CsCrTe2 [R-3m] by DFT-PBEsol => maximum site-projected spin moment 3.165 Bohr magnetons
FeLa<sub>2</sub>LiO<sub>6</sub> [R-3, rhombohedral] by AM05 (remark: not the ground state) => maximum site-projected spin moment 2.264 Bohr magnetons
AgNiSO4F [P-1] by DFT (r2SCAN) => maximum site-projected spin moment 1.721 Bohr magnetons
CuSrF<sub>4</sub> [I4/mcm, tetragonal] by r²SCAN+rVV10 => maximum site-projected spin moment 0.775 Bohr magnetons
orthorhombic CaVO3 [Pnma], (100) surface, 8.0 Å film by HISS => maximum site-projected spin moment 0.906 Bohr magnetons
Ni<sub>2</sub>Pt<sub>4</sub>Fe<sub>3</sub> [C2/m, monoclinic], (100) surface plane, film thickness 11.8 Å by r²SCAN+rVV10 (remark: doubtful: the result may have an error that comes from the set-up or the analysis) => maximum site-projected spin moment 3.388 Bohr magnetons
CrLaS<sub>3</sub> [Pnma, orthorhombic], (010) surface plane, film thickness 7.5 Å by hybrid DFT (HSE06) => maximum site-projected spin moment 2.918 Bohr magnetons
FeCaBa<sub>2</sub>O<sub>6</sub> [Fm-3m, cubic], (110) surface plane, film thickness 5.8 Å by DFT-PBEsol => maximum site-projected spin moment 1.515 Bohr magnetons